| Crystal | Method | d(Al_ads–Cu_surf), shortest [angstrom] | d(I_ads–Cu_surf), shortest [angstrom] | Aluminum–carbon bond length in the adsorbate [angstrom] | Carbon–hydrogen bond length in the adsorbate [angstrom] | Maximum Al-I bond length within the adsorbate [angstrom] |
|---|---|---|---|---|---|---|
| Al(CH3)I2* on Cu(111) | rev-vdW-DF2 | 2.50 | 2.75 | 1.96 | 1.10 | 2.99 |